DFT-HSE06 predicts that NaTl$_3$Th$_2$Te$_6$ (C2/m, monoclinic) has a calculated E$_g$^dir of 1.98 eV.
DFT-r2SCAN predicts that Mg$_4$Pt$_2$Cd (R$\bar{3}$m, rhombohedral) has an RMS Fermi velocity v$_F$,rms of 7.54 10⁵ m/s, an a-axis plasma frequency of 5.88 eV, a plasma frequency along the b axis of 5.88 eV and a c-axis plasma energy ħω_p of 3.91 eV.
DFT-PBEsol gives Nd$_2$IrAg (P2$_1$/m, monoclinic) (remark: 4f moments left out) a magnetic moment of 0.00 μB/atom.
a calculation of effective masses (r²SCAN on HSE06's structure, without spin-orbit coupling) predicts that RhNbO$_4$ (I4$_1$md, tetragonal) has a conduction-band density of states effective mass of 4.03 m_0, a hole density-of-states effective mass of 2.28 m_0, a direction-averaged hole mass of 1.49 m_0, a minimum interband spacing to the next-higher band over near-edge electron states of 0.34 eV, a m*$_e$ along the lightest axis of 1.35 m_0 and a heaviest principal electron mass of 3.43 m_0.